the gas-phase reaction Ru(CO)4(SMe2) → Ru(CO)4 + Me2S was studied in a collision-limit estimate on r2SCAN-D4//PBE0-D3(BJ) (remark: not checked against measurements), where its common logarithm of an upper bound on the high-pressure-limit rate constant in s⁻¹ at 200 °C equals 6.4, its common logarithm of an upper bound on the high-pressure-limit rate constant in s⁻¹ at 300 °C equals 8.6 and its common logarithm of an upper bound on the high-pressure-limit rate constant in s⁻¹ at 400 °C equals 10.1. An In atom (with a share of the trapped electrons; neighbours O at 2.07, 2.20, 2.24 and 2.31 Å; H at 2.30 Å; nearest metal In at 2.80 Å; 1.95 Å from the defect) at an O vacancy with one H 2.3 Å away (charge -1; as H on metal; the missing O was bonded to 3 In and 1 Ga; the metals nearest to the vacant site are In at 1.9 Å, In at 1.9 Å, Ga at 2.1 Å, In at 2.6 Å and Ga at 3.6 Å) in InGaZnO4 with an amorphous structure was studied in HSE06 on r2SCAN geometries (remark: such values missed their lab check, which had only other elements; a learned potential made the glass; it may ionize in a larger cell; metals trap two of the electrons, and in HSE06 such forms are almost never as stable as charge +1), where its ¹¹⁵In quadrupolar coupling constant C_Q equals -301 MHz and its EFG asymmetry parameter η equals 0.25. Within r2SCAN+rVV10, monoclinic (P21/c) Hf0.5Zr0.5O2 with Sc on 6.25% of the cation sites and H on 3.12% of the anion sites (stress-free, one quasi-random Hf15Zr15Sc2O62H2 cell) (remark: not checked against measurements) is found to have a mean optical dielectric constant of 4.72. Within DD-r2SCAN, Ag on Zr's site in monoclinic ZrO2 in P21/c (net spin 0 μB at charge -1 and 1 μB at charge -2) (remark: such values missed their lab check) is found to have a photon energy of vertical emission on electron capture at charge -1, if radiative of 2.44 eV and a Franck-Condon photoionization energy for electron release from charge -2 of 4.87 eV. a Ga vacancy near the interface of SiO2 on the polar faces of GaN (5.9 Å into the GaN from interface 1, the Ga face, (0001), of GaN against SiO2, at a site bonded to 4 N) was studied in HISS (remark: one site in one model; not converged with the cell's size; an unsure charge correction; the same calculation in HSE06 missed its lab check), where its spacing of the (q/q−1) and (q+1/q) charge transition levels, U_eff = ε(q/q−1) − ε(q+1/q), at q = -1 equals 0.50 eV and its spacing of the (q/q−1) and (q+1/q) charge transition levels, U_eff = ε(q/q−1) − ε(q+1/q), at q = -2 equals 0.44 eV. extra In atom at an interstitial site near the amorphous Al2O3/amorphous InGaZn4O7 interface (4.5 Å into the amorphous Al2O3 from interface 2, bonded to 6 O at charge +3, bonded to 1 Al + 1 O at charge +1) was studied in HSE06 (remark: one site in one model; shallow levels aren't counted), where its charge state stable throughout the band gap of amorphous InGaZn4O7 equals 3 e. The removal of one surface atom as NbF5(g) on NbN(100) from a bare start, with 5.2 N per nm² substituted, each by 3 F (surface unit cell of 0.78 nm²) was studied in r2SCAN+rVV10 (remark: not checked against measurements; a rebuilt layer, which a real surface needn't reach; an upper bound; the slab may be too thin), where its energy of removal at the most favourable site found, using surface ligands where any are needed equals 3.96 eV. Within harmonic transition-state theory on optB88-vdW//rev-vdW-DF2, the reaction Ru(EtCp)(dmpd)* → Ru(CH3C(CH2)CHC(CH2)CH2)(EtCp)* + H* on Ru(10-15) precovered with 5.9 CO per nm² (1.69 nm² cell, dmpd: 2,4-dimethylpentadienyl) (remark: the same calculation in rev-vdW-DF2 missed its lab check on clean surfaces' barriers; any barrier to entering the layer is left out; may be too fast, as any rise to the separated fragments isn't counted) is found to have a log10 γ (reaction probability per gas-phase collision with the surface, no blocking by the layer, 300 °C) of 0.0. atomic selenium (one atom) on free-standing pristine ML 1H-WSe2 (where it comes down on the surface) was studied in HSE06-D3(BJ) on r2SCAN+rVV10 geometries, where its computed occupied–unoccupied gap at the Brillouin-zone centre (81-atom periodic sheet) equals 1.99 eV. an Mg atom inserted into amorphous WO3 (Fermi energy at midgap) was studied in r²SCAN (remark: not checked against measurements; a learned potential made the glass), where its q of the most stable charge state equals 2 e. a shorted capacitor of wurtzite Al0.67Sc0.33N (0001) between Pt(111) electrodes (8 cation planes thick, ordered alloy with zigzag chains of the rarer cation, fcc Pt strained to fit the film, abrupt single-domain model, with W in place of the metal of the electrode's first plane at its top interface, polarized toward the top interface) was studied in RPBE on r2SCAN+rVV10 geometries (remark: the same calculation in HSE06 missed its lab check; an electrode reconstructed), where its electron barrier Φe at the interface with negative bound polarization charge equals 1.60 eV, its φBn at the interface where P points from the film into the electrode equals 1.37 eV, its p-type SBH (polarization away from the interface) equals 1.30 eV and its hole barrier height for polarization directed toward the interface equals 1.54 eV. complex formation in water (C3H4O4 + [Hf(C3H2O4)(OH)4]²⁻ → [Hf(C3H2O4)2(OH)2]²⁻ + 2 H2O) (ligand, in any protonation state: malonate) was studied in ωB97M-V/C-PCM//B3LYP-D4 with no outer waters (remark: not checked against measurements, and ωB97M-V/SMD's mean absolute error on binding constants is 9.3 log units), where its logarithm of the equilibrium constant (log_10 K) at 25 °C equals 16.1. Within r2SCAN on HSE06 geometries, the point defect Ga_P in InP (charge 0, spin 1, about C3v symmetry, nucleus: In with 1 Ga at 2.54 Å and 3 P at 2.57 Å, 2.54 Å from the atom with the most spin) (remark: the ground state is unsure; the isotropic part lacks core polarization; in a test radical the isotropic part was over 25% off the all-electron value) is found to have an A_iso(¹¹⁵In) of -90.4 MHz and a ¹¹⁵In dipolar hyperfine coupling T (A∥ = A_iso + 2T) of -2.03 MHz. Within HSE06, a nearest-neighbor Sc_Si–Mg_Si pair in 4H-SiC in P6_3mc, no. 186 (4H polytype, charge +1, spin 2, on the hexagonal site of Si and the quasi-cubic site of Si, about Cs symmetry, nucleus: Mg with 4 C at 2.09 to 2.15 Å, part of the defect, 5.08 Å from the atom with the most spin) (remark: the ground state is unsure; the isotropic part lacks core polarization) is found to have a ²⁵Mg HFC principal component Aii (smallest in magnitude) of 7.14 MHz, a ²⁵Mg principal hyperfine coupling constant of intermediate magnitude of 7.51 MHz and a ²⁵Mg principal hyperfine coupling constant of largest magnitude of 8.15 MHz. Within HSE06, Ca on Al's site next to La on Al's site in alpha-Al2O3 in R-3c (in its lowest form at each charge) (remark: not checked against measurements) is found to have a relaxation volume in charge state 0 of 28.4 Å³. Within r2SCAN+rVV10, the ligand transfer F* + HCOOH → HCOO* + HF, which hands HCOO to a top Al atom (originally bonded to 6 F) on α-AlF3(01-12) at the hexacoordinated surface site (surface unit cell of 1.92 nm²) (remark: not checked against measurements) is found to have an adsorption energy of the reactant in the initial state, negative when bound of -2.17 eV and a ΔE (separated reactants → separated products) of -1.12 eV.